ωB97M-V/SMD//B3LYP-D4 gives hydrolytic cleavage of the germanium–silicon bond of the SiGe model compound GeH₂(SiH₃)-SiH₃ by H₃O⁺ in aqueous acid (direct reaction in 1 M etchant without forming an adduct, 3 extra explicit solvent waters) (remark: this method missed its lab check; ωB97M-V's barriers for Ge and SiGe are far above those from measured etch rates) a Gibbs free energy barrier at 25 °C (largest rise from the reactants or any preceding minimum) of 204.9 kJ mol⁻¹, a common logarithm of the transition-state theory (TST) rate per bond per second in 1 molar etchant at 25 °C of -23.1 and a log10 of the bimolecular Eyring rate constant per bond (L mol⁻¹ s⁻¹, 25 °C, dilute limit) of -23.1. ωB97X-D3(BJ) gives the vapor-phase ligand metathesis of NiCl₂ with AlH₃ giving NiHCl and AlH₂Cl a molar reaction entropy Δ_rS at T = 298 K and p = 1 bar of 29.7 J/(mol K) and a ΔZPE of reaction of -0.6 kJ mol⁻¹. r²SCAN+rVV10 gives the reaction H* + H* → H2(g) (recombinative desorption) at the two atoms of one dimer (Ge-H and Ge-H) on H-terminated Ge(001)-(2×1) under −1.5% in-plane strain (surface cell area 2.48 nm²) (remark: this method missed its lab check on barriers) a reaction barrier of 2.19 eV and an energy barrier of the reverse surface reaction, from adsorbed products of 0.84 eV. r2SCAN gives the N_O defect in a-In-Ga-Zn-O with a cation ratio of In:Ga:Zn = 10:1:1 (charge +1, as N bonded to an O, with O bonded to In at 2.13 Å, In at 2.20 Å, and N bonded to In at 2.15 Å, In at 2.16 Å, In at 2.20 Å) (remark: a learned potential made the glass) a R_O-N of 1.566 Å, a highest harmonic frequency from a partial Hessian of the defect atoms only of 726 cm⁻¹, an atoms-in-molecules (AIM) charge on that oxygen atom of -0.91 e and an atoms-in-molecules (AIM) charge on that nitrogen atom of -0.89 e.